First-principles data

PBE run on Al3InC2O2 (P3m1) (remark: doubtful: it includes the strain energy of another functional's geometry) finished: formation energy referenced to the P3m1 phases of In2CO and Al2CO = 94.32 meV atom⁻¹